First-principles data

[PBEsol] wurtzite AlN (space group P63mc), Pd on Al's site, neutral, 3 unpaired electrons: distance from Pd to N (the 3 nearest N) = 2.07 Å, stretching force constant between Pd and N (the 3 nearest N) = 6.9 eV/Å², distance from Pd to N (the 4th nearest N) = 2.09 Å, stretching force constant between Pd and N (the 4th nearest N) = 6.1 eV/Å²